DFT results

[r²SCANh] Li2SnSe3 (space group Cc): ΔE_f = -0.99 eV per atom